Simulation summary

Within HSE06-D3(BJ)//r²SCAN+rVV10, the ligand transfer F* + SiHCl(CH3)2 → Cl* + SiHF(CH3)2, which hands Cl to a top Ga atom (originally bonded to 5 F) on amorphous GaF$_{3}$ (a-GaF$_{3}$) (1.39 nm² cell) (remark: not checked against measurements; one site of one small amorphous model) is found to have a relative energy of the most stable bound configuration found, referenced to the separated reactants of -1.36 eV and a ΔE from the most strongly bound state found to the isolated products of 0.61 eV.
Within r²SCAN+rVV10, the ligand transfer F* + AlCl2(CH3) → Cl* + AlFCl(CH3), which hands Cl to a top Al atom (originally bonded to 2 O and 2 F) on fluorinated α-Al$_{2}$O$_{3}$ (0001) surface with an F coverage of 10.2 nm⁻² (1.37 nm² cell) (remark: not checked against measurements; the starting site has a lower form) is found to have a relative energy of the most stable bound configuration found, referenced to the separated reactants of -1.99 eV and a ΔE from the most strongly bound state found to the isolated products of 1.95 eV.
Within HSE06-D3(BJ)//r²SCAN+rVV10, the ligand transfer F* + WCl6 → Cl* + WFCl5, which hands Cl to a top Hf atom (originally bonded to 6 F) on HfF4(100) (1.52 nm² cell) (remark: not checked against measurements) is found to have a relative energy of the most stable bound configuration found, referenced to the separated reactants of -1.02 eV and a ΔE from the most strongly bound state found to the isolated products of 1.04 eV.
The ligand transfer F* + AlCl(CH3)2 → Cl* + AlF(CH3)2, which hands Cl to a top Zr atom (originally bonded to 6 F) on amorphous ZrF4 (1.39 nm² cell) was studied in ωB97M-V//r²SCAN+rVV10 (remark: not checked against measurements; one site of one small amorphous model), where its relative energy of the most stable bound configuration found, referenced to the separated reactants equals -1.84 eV and its ΔE from the most strongly bound state found to the isolated products equals 1.90 eV.
The ligand transfer F* + SiBr4 → Br* + SiFBr3, which hands Br to a top Al atom (originally bonded to 5 F) on alpha-AlF$_{3}$ (01$\bar{1}$2), 5-fold coordinated site (1.92 nm² cell) was studied in ωB97M-V//r²SCAN+rVV10 (remark: not checked against measurements), where its relative energy of the most stable bound configuration found, referenced to the separated reactants equals -1.30 eV.
The ligand transfer F* + BCl3 → Cl* + BFCl2, which hands Cl to a top In atom (originally bonded to 6 F) on InF$_{3}$ (01$\bar{1}$2) surface (1.17 nm² cell) was studied in ωB97M-V//r²SCAN+rVV10 (remark: not checked against measurements), where its relative energy of the most stable bound configuration found, referenced to the separated reactants equals -2.16 eV and its ΔE from the most strongly bound state found to the isolated products equals 1.21 eV.
The ligand transfer F* + SiHCl(CH3)2 → Cl* + SiHF(CH3)2, which hands Cl to a top Ga atom (originally bonded to 3 F and 2 O) on fluorinated β-Ga2O3(010), with 11.6 F per nm² (1.37 nm² cell) was studied in rev-vdW-DF2//r²SCAN+rVV10 (remark: not checked against measurements; the surface is metastable, as it has a lower form), where its relative energy of the most stable bound configuration found, referenced to the separated reactants equals -1.61 eV.